DFT results

Ba2PtCuSb2 (P-6m2) | MACE-MPA-0 (machine-learned potential) | elastic constant C44 25.37 GPa | Poisson's ratio (Hill average) 0.275 | longitudinal speed of sound in a polycrystal 3.412 km/s | transverse speed of sound in a polycrystal 1.900 km/s | elastic Debye temperature 203.1 K